First-principles data

Calculations on Nb2SeS (space group Pmm2) with RPA@r2SCAN yield an excess enthalpy over a mechanical mixture of P-6m2 NbS and P-6m2 NbSe of -9.380 meV per atom.